Simulation summary

triclinic GaTlCs<sub>6</sub>Sb<sub>4</sub>(0 1 0) slab (P-1, No. 2) by r2SCAN => surface energy per unit area 0.17 J/m2
rhombohedral Bi<sub>2</sub>Te<sub>3</sub> (R-3m, No. 166), temperature: 300, bands: hse06, carriers: holes, doping: 19 by strained cells' levels (r2SCAN, without spin-orbit coupling) => hole deformation potential Ξ<sub>h</sub> 4.2 eV
tetragonal SiAs<sub>12</sub>O<sub>20</sub> (I-4, No. 82), wavelength: 248, thickness: 2000, diameter: 50, bias: 3, gap: HSE06, bands: semilocal by AMSET (on r2SCAN's bands) => photodiode electron mobility μ<sub>n</sub> 4.0 cm2/V·s, μ<sub>h</sub> (photodiode) 2.7 cm2/V·s
orthorhombic Sb<sub>2</sub>TeS<sub>2</sub>(1 0 0) slab (Pnma, No. 62) by r2SCAN+D4 => surface energy per unit area 0.14 J/m2
orthorhombic Ir<sub>2</sub>Tb<sub>2</sub>Li (Immm, No. 71) by r2SCAN+rVV10 => elastic shear modulus 38 GPa, modulus of elasticity in tension 100 GPa
rhombohedral SnCuIr<sub>3</sub>Ta<sub>3</sub>NaGeSb<sub>2</sub> (R3m, No. 160) by r2SCAN => V/N 20.6 A^3/atom
tetragonal Al<sub>2</sub>PbTe<sub>4</sub> (I422, No. 97) by HSE06 => calculated minimum direct energy gap 1.56 eV
rhombohedral WNb<sub>2</sub>Mg<sub>4</sub>O<sub>12</sub> (R-3, No. 148) by r2SCAN => static dielectric constant κ 35.6
hexagonal ZnCu<sub>2</sub>Y (P6<sub>3</sub>/mmc, No. 194) by r2SCAN => V/N 17.0 A^3/atom
orthorhombic Ta<sub>3</sub>MgN<sub>4</sub> (Pmma, No. 51) by r2SCAN => V/N 10.3 A^3/atom
orthorhombic CdCu<sub>2</sub>YCsTe<sub>4</sub> (Pnma, No. 62), temperature: 300 by Boltzmann equation in PET-MAD, on a structure that the potential relaxed and DFT didn't => MLIP-BTE average phonon linewidth normalized by frequency at 300 K 15.20 %
tetragonal InTlSe<sub>2</sub> (I4/mcm, No. 140) by AMSET without the carriers' screening of phonons (r2SCAN's bands fitted to HSE06's, with spin-orbit coupling) => POP share of the total electron scattering rate at 300 K (pure crystal) 99 %, n-type power factor anisotropy at 300 K (AMSET, best-axis peak over worst-axis value at the same doping) 2.6, (S²σ)_max along the best-performing axis (n-type, T = 300 K, AMSET) 3.7 μW/(cm K²), σ (AMSET, n<sub>e</sub> = 10¹⁹ cm⁻³, T = 300 K) 38 S/cm, electron drift mobility μ computed using AMSET at a carrier density of 10¹⁹ cm⁻³ and 300 K 23 cm2/V·s